DFT results

Calculations on vacant O site near the boundary between non-crystalline SiO2 and non-crystalline InGaZnO4 (0.1 Å into the amorphous SiO2 from interface 2, total charge 0, reaction: the O vacancy + H2 → 2 H on its cations) with r2SCAN+rVV10 (remark: one path at one site in one model; not checked against measurements) yield an initial-state energy relative to the isolated neutral site and gas-phase H2 of 0.35 eV, a relative energy of the transition state (zero: separated neutral site and H2 gas molecule) of 1.72 eV and an energy of the reaction-path end point relative to the neutral site and H2 at infinite separation of -0.54 eV. With HSE, we obtain for regular In–O bond near the interface between amorphous In2O3 and amorphous HfO2 on top of it (1.1 Å into the amorphous In2O3 from interface 2, total charge 0, reaction: In-O + H2 → In-H + H-O) (remark: one path at one site in one model; an end point may not be fully relaxed; not checked against measurements) an initial-state energy relative to the isolated neutral site and gas-phase H2 of 0.85 eV, a relative energy of the transition state (zero: separated neutral site and H2 gas molecule) of 1.08 eV and an energy of the reaction-path end point relative to the neutral site and H2 at infinite separation of 0.36 eV. Calculations on a regular As-As bond near the Al2O3/As-terminated GaAs(001) interface (1.0 Å into the GaAs from interface 1, the upper As-terminated (001) face of GaAs against Al2O3, total charge 0, reaction: As-As + H2 → As-H + H-As) with r²SCAN (remark: one path at one site in one model; not checked against measurements) yield an initial-state energy relative to the isolated neutral site and gas-phase H2 of 0.09 eV, a relative energy of the transition state (zero: separated neutral site and H2 gas molecule) of 1.48 eV and an energy of the reaction-path end point relative to the neutral site and H2 at infinite separation of 0.54 eV. With HSE, we obtain for regular Hf–O bond near the interface between amorphous In3GaZn2O8 and amorphous HfO2 on top of it (1.7 Å into the amorphous HfO2 from interface 2, total charge 0, reaction: Hf-O + H2 → Hf-H + H-O) (remark: one path at one site in one model; not checked against measurements) an initial-state energy relative to the isolated neutral site and gas-phase H2 of 0.91 eV, a relative energy of the transition state (zero: separated neutral site and H2 gas molecule) of 2.07 eV and an energy of the reaction-path end point relative to the neutral site and H2 at infinite separation of 1.48 eV.